{"compound": "hydroxylated monoclinic ZrO2(001), with 7.5 bridging OH per nm²", "system": "C atom (in C2H3O2; bonded to 3 H and C) of reacted acetic acid (split into C2H3O2 (on Zr) and H (on O)), coverage 0.93 per nm²", "method": "r2SCAN+rVV10", "remark": "other products may be lower", "bond distance R(C–H) [angstrom]": 1.09, "C–C bond length [angstrom]": 1.50, "vertical offset Δz from the highest non-H atom of the pre-adsorption surface [angstrom]": 2.7}
{"compound": "dimerized Ge(100) (2×1) with a monolayer of H, one on each dimer atom", "system": "C atom (in C9H17N2Zr; bonded to H, 2 C and Zr; one of 5 alike) of the adsorbed product of the step Ge-H* + ZrCp(NMe2)3 → Ge-Zr(C5H5)(NMe2)2* + HNMe2, adsorbed at a surface density of 0.78 × 10¹⁴ per cm²", "method": "r2SCAN+rVV10", "remark": "the product may have lower forms", "bond distance R(C–H) [angstrom]": 1.08, "length of the shortest carbon–carbon bond [angstrom]": 1.41, "C-C bond length (max) [angstrom]": 1.42, "bond distance R(C–Zr) [angstrom]": 2.52, "vertical offset Δz from the highest non-H atom of the pre-adsorption surface [angstrom]": 3.8}
{"compound": "clean RuAl(110)", "system": "C atom (bonded to H and 2 C, and to Ru of the surface; one of 4 alike) of intact adsorbed MgCp2, adsorbed at a surface density of 1.00 × 10¹⁴ per cm²", "method": "r2SCAN+rVV10", "remark": "partly dissociated, with a bond stretched by over 18%; at best metastable, as a reacted form is lower", "bond distance R(C–H) [angstrom]": 1.11, "length of the shortest carbon–carbon bond [angstrom]": 1.40, "C-C bond length (max) [angstrom]": 1.44, "length of the C-Ru bond to the substrate [angstrom]": 2.42, "vertical offset Δz from the highest non-H atom of the pre-adsorption surface [angstrom]": 2.4}
{"compound": "α-cristobalite SiO2(101) surface with 4.9 single silanol groups per nm²", "system": "C atom (in C2H6ClO3Si; bonded to 3 H and O) of the adsorbed product of the step O-SiMe2Cl* + O3 → O-SiMeCl(OOOMe)* (earlier: SiMe2Cl2 binds at O-H and loses Cl as HCl), adsorbed at a surface density of 0.61 × 10¹⁴ per cm²", "method": "r2SCAN+rVV10", "remark": "the product may have lower forms", "bond distance R(C–H) [angstrom]": 1.09, "bond distance R(C–O) [angstrom]": 1.43, "vertical offset Δz from the highest non-H atom of the pre-adsorption surface [angstrom]": 2.2}
{"compound": "0.25 ML O(hcp)/Ru(0001)-(2×2)", "system": "C atom (bonded to H and 2 C) of intact adsorbed 2,2,6,6-tetramethyl-3,5-heptanedione (enol), adsorbed at a surface density of 0.57 × 10¹⁴ per cm²", "method": "r2SCAN+rVV10", "bond distance R(C–H) [angstrom]": 1.08, "length of the shortest carbon–carbon bond [angstrom]": 1.38, "C-C bond length (max) [angstrom]": 1.42, "vertical offset Δz from the highest non-H atom of the pre-adsorption surface [angstrom]": 3.0}
{"compound": "uncovered (110) face of tungsten", "system": "C atom (in C8H21N2Si; bonded to 2 H, N and C; C-N 1.49 Å, C-C 1.51 Å) of reacted SiH2(NEt2)2 (split into C8H21N2Si (on W) and H (on W)), adsorbed at a surface density of 0.67 × 10¹⁴ per cm²", "method": "r2SCAN+rVV10", "remark": "other products may be lower", "bond distance R(C–H) [angstrom]": 1.10, "vertical offset Δz from the highest non-H atom of the pre-adsorption surface [angstrom]": 3.3}
{"compound": "bare Rh(111)", "system": "C atom (in C2H6Al; bonded to 3 H and Al, and to Rh of the surface) of the adsorbed product of the step AlMe3 → AlMe2* + Me*, coverage 1.01 per nm²", "method": "r2SCAN+rVV10", "remark": "the product may have lower forms", "bond distance R(C–H) [angstrom]": 1.10, "bond distance R(C–Al) [angstrom]": 2.29, "length of the C-Rh bond to the substrate [angstrom]": 2.16, "vertical offset Δz from the highest non-H atom of the pre-adsorption surface [angstrom]": 2.3}
{"compound": "bare β-Si3N4(10-10)", "system": "C atom (in CH3Al; bonded to 3 H and Al) of reacted AlMe3 (split into CH3Al (on N) and 2 × CH3 (on Si)), coverage 0.76 per nm²", "method": "r2SCAN+rVV10", "remark": "other products may be lower", "bond distance R(C–H) [angstrom]": 1.09, "bond distance R(C–Al) [angstrom]": 1.93, "vertical offset Δz from the highest non-H atom of the pre-adsorption surface [angstrom]": 3.0}
{"compound": "hydroxylated (111)-oriented slab of bixbyite Y2O3 with 3.1 bridged OH groups per nm²", "system": "C atom (in C2H5S; bonded to 3 H and C) of reacted EtSH (split into C2H5S (on Y) and H (on O)), adsorbed at a surface density of 0.52 × 10¹⁴ per cm²", "method": "r2SCAN+rVV10", "remark": "other products may be lower", "bond distance R(C–H) [angstrom]": 1.09, "C–C bond length [angstrom]": 1.52, "vertical offset Δz from the highest non-H atom of the pre-adsorption surface [angstrom]": 2.2}